DFT results

Ga₂CoFe₄ [R3̄m] was studied in r2SCAN+rVV10, where its density of states within about 0.4 eV of the Fermi level equals 0.630 states/eV per atom, its spin polarisation near the Fermi level equals -42.44 % and its largest spin moment on one atom equals 2.714 μB.
a (100)-oriented Li₂RbF₃ surface [I4/mmm] (d_slab = 9.6 Å) was studied in r2SCAN+D3(BJ)-ATM, where its electron affinity equals 0.49 eV.
Within HSE06, a neutral Ga-on-Al antisite defect in Al₂Ga₂InN₅ [Imm2] (supercell of 30 atoms) is found to have a mean outward shift of the defect site's first shell of neighbours of 0.050 Å and a largest shift of a host atom of 0.051 Å.
Within HSE06, a (110)-oriented WTa₂C₃ surface [I4/mmm] (d_slab = 8.8 Å) is found to have a density of states within about 0.2 eV of the Fermi level of 0.356 states/eV per atom.
Hf substituting for Nb in NbPd2Al3 [P4/mmm] (1 in 4) was studied in LDA (remark: doubtful: it includes the strain energy of another functional's geometry), where its substitution energy equals -0.34 eV.
Within HSE06, a neutral missing O atom (next to 1 Si and 2 Sn) in Sn₂HfSiO₈ [Immm] (supercell of 24 atoms) is found to have a theoretical widest gap near the Fermi level of 2.357 eV and a theoretical gap between filled and empty levels of 2.357 eV.
Within LDA, a (010)-oriented Sc₂S₂Te surface [Immm] (d_slab = 5.1 Å) is found to have a theoretical band gap of 1.61 eV.
Neutral N in an interstitial position in Hf₃ScTe₈ [C2/m] (supercell of 24 atoms) was studied in rev-vdW-DF2, where its density of states within about 0.4 eV of the Fermi level equals 0.376 states/eV per atom.
Within PBEsol, a neutral Se-on-Si antisite defect in a sheet of SiSbSe₃ (supercell of 30 atoms) (remark: doubtful) is found to have an ionization energy of 5.31 eV.
Within r2SCAN+rVV10, a neutral missing F atom in CuSrLiF₆ [P312] (27-atom cell, chemical potentials of the pure elements) is found to have a formation energy of 2.49 eV.
Within r2SCAN+D3(BJ)-ATM, Sb substituting for Sn (6-fold site) in a sheet of Sn2O3 (1 in 12) (remark: doubtful) is found to have an ionization energy of 4.35 eV.
Within PBEsol, a Ti-on-Ta substitution (6-fold site) in Ta₂Zr [P6₃/mmc] (1-in-24 replacement) is found to have a substitution energy of 0.21 eV.
MgLiLa₃Sr [I4/mmm] was studied in PBEsol, where its formation energy equals 0.10 eV/atom.
Within PBEsol, a Zn-on-Co substitution in AlCoIrMg [F4̄3m] (1-in-8 replacement) is found to have a substitution energy of -0.11 eV.
Ca6SnSiO2 [Fm-3m] was studied in HSE06, where its volume equals 21.7 Å³/atom.
A 2D sheet of GaInSe₂ [P3m1] (layer number N = 1) was studied in r2SCAN+D3(BJ) (remark: doubtful), where its ionization energy equals 6.06 eV.
The (100) surface of Zr2Al3 [Fdd2] (9.6 Å film) was studied in HSE06, where its work function equals 3.88 eV.
Within optB88-vdW, MoHfN [P4/nmm] is found to have a density of states within about 0.2 eV of the Fermi level of 0.378 states/eV per atom.
A Lu-on-Mg substitution in MoMgN₂ [P6₃/mmc] (1-in-8 replacement) was studied in rVV10 (remark: doubtful: it includes the strain energy of another functional's geometry), where its substitution energy equals 0.46 eV.
Within LDA, a neutral missing Ge atom (5-fold site) in Mg₄BaGe₃ [P4/mmm] (32-atom cell, chemical potentials of the pure elements) (remark: doubtful: it includes the strain energy of another functional's geometry) is found to have a formation energy of 2.05 eV.
Within r2SCAN, Ti2Mo2N3 [I4/mmm] is found to have a density of states within about 0.2 eV of the Fermi level of 0.371 states/eV per atom.
MnYLaKO₅ [Imm2] was studied in r2SCAN+rVV10 (remark: doubtful: the cell and its end members may not have kept one structure), where its energy of mixing from KY2MnO5 and KLa2MnO5 in the Immm structure equals 13.29 meV/atom.
Within PBEsol+SOC, Ni₄PdFe [C2/m] is found to have a density of states within about 0.2 eV of the Fermi level of 0.930 states/eV per atom, a largest spin moment on one atom of 2.831 μB and a largest orbital moment on one atom, in size of 0.049 μB.
The (110) surface of Sr2Au2Bi [Cmmm] (4.5 Å film) was studied in PET-OMat-S (machine-learned potential), where its surface energy equals 0.62 J/m2.